Computed values

HSE06 with spin-orbit coupling where it matters, at 300 K run on LaOSbZn (P4/nmm, tetragonal), carriers: both finished: m*_DOS,e (HSE06) = 0.28 mₑ, hole density-of-states effective mass (HSE06) = 0.42 mₑ
HSE06 with spin-orbit coupling where it matters, at 300 K run on CuLuTe3Zn (R3m, rhombohedral) finished: m*_DOS,e (HSE06) = 1.49 mₑ
HSE06 with spin-orbit coupling where it matters, at 300 K run on InAsSe3 (C2/m), carriers: electrons finished: m*_DOS,e (HSE06) = 0.38 mₑ
HSE06 with spin-orbit coupling where it matters, at 300 K run on GeOsS (P212121), carriers: electrons finished: m*_DOS,e (HSE06) = 1.62 mₑ
HSE06 with spin-orbit coupling where it matters, at 300 K run on AlAs2GaSi2 (P63mc, hexagonal) finished: m*_DOS,e (HSE06) = 2.15 mₑ
HSE06 with spin-orbit coupling where it matters, at 300 K run on Be2P2SeSn (I-4m2, tetragonal) finished: m*_DOS,e (HSE06) = 1.13 mₑ
HSE06 with spin-orbit coupling where it matters, at 300 K run on Sb2Te3 (Pnma, orthorhombic), carriers: electrons finished: m*_DOS,e (HSE06) = 1.35 mₑ
HSE06 with spin-orbit coupling where it matters, at 300 K run on P2SSi15Zn2 (P-4m2, tetragonal) finished: m*_DOS,e (HSE06) = 0.50 mₑ
HSE06 with spin-orbit coupling where it matters, at 300 K run on P4S6 (F-43m, cubic) finished: m*_DOS,e (HSE06) = 1.88 mₑ
HSE06 with spin-orbit coupling where it matters, at 300 K run on arsenolite (As4O6) (Fd-3m, cubic) finished: m*_DOS,e (HSE06) = 4.34 mₑ
HSE run on Tl2PbTeCl2 (I4/mmm) finished: m*_DOS,e (HSE06) = 0.52 mₑ, electron complexity factor (HSE06) = 7.7, minimum eigenvalue of the electron effective mass tensor at the HSE06 level = 0.09 mₑ, HSE06 electron effective mass along the heaviest direction = 1.18 mₑ, min[E_CB2(k) − E_CB1(k)] for k near the CBM (HSE06) = 0.63 eV, assured Fermi surface complexity factor for electrons from HSE06 = 7.7
HSE06 with spin-orbit coupling where it matters, at 300 K run on HfSSe (P21/m, monoclinic), carriers: electrons finished: m*_DOS,e (HSE06) = 1.61 mₑ
HSE06 with spin-orbit coupling where it matters, at 300 K run on Al2C7N2Si7 (Cmc21, orthorhombic) finished: m*_DOS,e (HSE06) = 0.77 mₑ
HSE06 with spin-orbit coupling where it matters, at 300 K run on GePtS (Pca21, orthorhombic), carriers: electrons finished: m*_DOS,e (HSE06) = 0.45 mₑ
HSE06 with spin-orbit coupling where it matters, at 300 K run on BeLiP (P4/nmm, tetragonal) finished: m*_DOS,e (HSE06) = 0.42 mₑ
HSE06 with spin-orbit coupling where it matters, at 300 K run on Ag3Ge5P6 (I-43m, cubic), carriers: electrons finished: m*_DOS,e (HSE06) = 0.70 mₑ
HSE06 with spin-orbit coupling where it matters, at 300 K run on ordered Mg0.5Zn0.5Te (R3m, rhombohedral), carriers: electrons finished: m*_DOS,e (HSE06) = 0.15 mₑ
HSE06 with spin-orbit coupling where it matters, at 300 K run on ordered GeSe0.25S0.75 (P-1, triclinic) finished: m*_DOS,e (HSE06) = 1.87 mₑ
HSE06 with spin-orbit coupling where it matters, at 300 K run on Ga2HgS2Si6 (P-3m1, trigonal) finished: m*_DOS,e (HSE06) = 0.88 mₑ
HSE06 with spin-orbit coupling where it matters, at 300 K run on As6Ba3Cd2Mg4 (I4/mmm, tetragonal), carriers: both finished: m*_DOS,e (HSE06) = 0.52 mₑ, hole density-of-states effective mass (HSE06) = 2.03 mₑ
HSE run on CdCl2PtTe2 (P-3m1, trigonal) finished: m*_DOS,e (HSE06) = 3.96 mₑ, electron complexity factor (HSE06) = 17.9, minimum eigenvalue of the electron effective mass tensor at the HSE06 level = 0.40 mₑ, HSE06 electron effective mass along the heaviest direction = 7.28 mₑ, min[E_CB2(k) − E_CB1(k)] for k near the CBM (HSE06) = 0.59 eV, assured Fermi surface complexity factor for electrons from HSE06 = 7.4
HSE06 with spin-orbit coupling where it matters, at 300 K run on MoSeTe (P63mc, hexagonal) finished: m*_DOS,e (HSE06) = 1.52 mₑ
HSE06 with spin-orbit coupling where it matters, at 300 K run on AgNbS2 (R3m, rhombohedral), carriers: both finished: m*_DOS,e (HSE06) = 0.89 mₑ, hole density-of-states effective mass (HSE06) = 0.96 mₑ
HSE06 with spin-orbit coupling where it matters, at 300 K run on CdInPS (R3m) finished: m*_DOS,e (HSE06) = 0.12 mₑ
HSE06 with spin-orbit coupling where it matters, at 300 K run on O2SrZn (P3m1, trigonal) finished: m*_DOS,e (HSE06) = 0.34 mₑ
HSE06 with spin-orbit coupling where it matters, at 300 K run on Mg3SSe2 (P63/mmc, hexagonal) finished: m*_DOS,e (HSE06) = 1.00 mₑ
HSE06 with spin-orbit coupling where it matters, at 300 K run on Ga3AlO6 (R-3), carriers: electrons finished: m*_DOS,e (HSE06) = 0.30 mₑ
HSE06 with spin-orbit coupling where it matters, at 300 K run on YIn11N12 (Pmc21) finished: m*_DOS,e (HSE06) = 0.12 mₑ
HSE06 with spin-orbit coupling where it matters, at 300 K run on Li4LuMgP3 (R3m) finished: m*_DOS,e (HSE06) = 1.70 mₑ
HSE06 with spin-orbit coupling where it matters, at 300 K run on willemite-II N4Si3 (I-43d, cubic) finished: m*_DOS,e (HSE06) = 2.67 mₑ
HSE06 with spin-orbit coupling where it matters, at 300 K run on As2Se3 (C2/m, monoclinic), carriers: electrons finished: m*_DOS,e (HSE06) = 0.65 mₑ
HSE06 with spin-orbit coupling where it matters, at 300 K run on AlGeSe (R-3m) finished: m*_DOS,e (HSE06) = 1.75 mₑ